Simulation summary

c-Si, substitutional C, charge 0, Td symmetry; HSE06 at r²SCAN's lattice; average C–Si bond length (4 bonds of the defect C, 64-site supercell, single k-point) 2.024 Å